Compound, Space group, Case, Functional, Remark, Result
TiMoC2, "R3m, rhombohedral", -, r²SCAN+rVV10, -, N(E) within ~0.2 eV of EF 0.048 states/eV per atom
Bi2RuAlO6, "R-3, rhombohedral", -, r²SCAN, -, net magnetization 0.10 Bohr magnetons per atom
MoPbO2, "C2/m, monoclinic", -, r²SCAN+rVV10, -, net magnetization 0.00 Bohr magnetons per atom
CaZnGa2, R-3m, -, PBEsol, without LO-TO splitting, highest-frequency Γ mode without LO–TO splitting 211 cm⁻¹
CaWO4, I41/a, -, r²SCAN, -, calculated energy gap 4.60 eV
Sr3MoO6, "C2/m, monoclinic", -, PBEsol, -, lowest ω_opt(Γ) (< 0 if imaginary) 11.23 cm⁻¹
W3Cu2, "I4/mmm, tetragonal", -, PET-OMat-S (machine-learned potential), without LO-TO splitting, highest-frequency Γ mode without LO–TO splitting 210 cm⁻¹
BaCu2O2, "I4_1/amd, tetragonal", -, PBEsol, doubtful, static dielectric constant ε0 16.4
ordered Cs0.5KRb0.5AuP, "Pm, monoclinic", -2% (001) biaxial strain, r²SCAN, -, total energy per atom referenced to zero strain 1.683 meV/atom; average of the two in-plane principal stresses (tension taken as positive) -0.451 GPa
ordered Sn0.4Si0.6, "Imm2, orthorhombic", -, PET-OMAD-S (machine-learned potential), -, volume per atom 25.3 Å^3/atom
ordered Mg0.5Zn0.5Cl, "C2/m, monoclinic", -, r²SCAN, doubtful: it relaxed to a cell whose proportions differ from the given one's by over 8%, volume per atom 26.6 Å^3/atom
TiMo3Ga2C2, "P3m1, trigonal", -, PBEsol, -, N(E) within ~0.2 eV of EF 0.447 states/eV per atom; G_VRH 114.6 GPa; E_Hill 287.7 GPa; C11 326.6 GPa; C12 96.60 GPa; C13 151.9 GPa
Li2CaMgBr6, R3, -, LDA, -, calculated energy gap 4.41 eV
Zr3NbO8, P-43m, -, LDA, -, volume per atom 10.6 Å^3/atom
Ag2ZnCl4, I-42m, -, HISS+SOC, -, calculated energy gap 4.58 eV
ordered Ge0.5Sn0.5PbC, "P3m1, trigonal", -, HSE06, -, volume per atom 21.8 Å^3/atom